Compound  Space group  Functional  Lowest plasmon energy for the most conductive or the average polarisation [eV]
TaTiSr$_2$O$_6$  Fm$\bar{3}$m  r²SCAN, for the best-conducting or the mean polarisation  1.68